## Ga-Zn-O in the amorphous phase (Ga:Zn at. ratio 1:5), Zn atom (bonded to 4 O; 2.81 Å from the defect) at interstitial H (charge -1; as a hydroxyl; nearest metals Zn at 2.2 Å, Zn at 2.4 Å, Zn at 2.4 Å, Zn at 2.4 Å and Zn at 2.8 Å)
HSE06 on r²SCAN geometries results
remark: such values missed their lab check; a learned potential made the glass; it may ionize in a larger cell; metals trap two of the electrons, and in HSE06 such forms are almost never as stable as charge +1; includes a lasting rearrangement of the glass
⁶⁷Zn quadrupole coupling constant (C_Q): -13.4 MHz